DFT results

Sc2Ag3 (I4/mmm) was studied in DFT (PBEsol), where its energy of formation equals -0.3 eV/atom.

monoclinic Ba2SiSe4 (P21/m, No. 11) was studied in MACE-MPA-0 (machine-learned potential), where its energy of formation equals -1.5 eV/atom.

Within r²SCAN+rVV10, orthorhombic dicopper telluride (Cmcm, No. 63) is found to have an energy of formation of 0.0 eV/atom. In experiments on Cu2Te (phase not stated), the formation enthalpy is -10 kcal/mol (298 K).

monoclinic Ga3Co7 (C2/m, No. 12) was studied in DFT (PBEsol), where its energy of formation equals -0.1 eV/atom.

Within PET-OMat-S (machine-learned potential), orthorhombic InCuSbS4 (Imma, No. 74) is found to have an energy of formation of -0.3 eV/atom.

RbTlAu2I4 (I222) was studied in r2SCAN meta-GGA, where its energy of formation equals -0.8 eV/atom.

monoclinic Pb5SSe3Te (Cm, No. 8) was studied in r²SCAN+SOC (remark: doubtful: it includes the strain energy of another functional's geometry), where its energy of formation equals -0.5 eV/atom.

Within PET-OMat-S (machine-learned potential), orthorhombic ZnSnN2 (Pna21) is found to have an energy of formation of 0.0 eV/atom.

CuHfNS (R-3m) was studied in DFT (PBEsol), where its energy of formation equals -1.2 eV/atom.

Within vdW-DF3-opt1, rhombohedral Al3InP2As2 (R3m, No. 160) (remark: doubtful: it includes the strain energy of another functional's geometry) is found to have an energy of formation of -0.5 eV/atom.

MgAg3ZnGa (P21/m) was studied in PET-OMat-S (machine-learned potential), where its energy of formation equals -0.1 eV/atom.

Within r2SCAN meta-GGA, triclinic Pt2MoSe4STe (P1, No. 1) (remark: doubtful: it includes the strain energy of another functional's geometry) is found to have an energy of formation of -0.4 eV/atom.

Within r2SCAN meta-GGA, ZrTaNb2 (P4/mmm) is found to have an energy of formation of 0.1 eV/atom.

Within r2SCAN meta-GGA, monoclinic scandium sesquiselenide (P21/m, No. 11) is found to have an energy of formation of -1.9 eV/atom.

orthorhombic Cu4Ag5 (Fmm2, No. 42) was studied in SCAN+rVV10 (remark: doubtful: it includes the strain energy of another functional's geometry), where its energy of formation equals 0.1 eV/atom.

monoclinic Ni6Co2FeMn (P21/m, No. 11) was studied in DFT (PBEsol), where its energy of formation equals 0.0 eV/atom.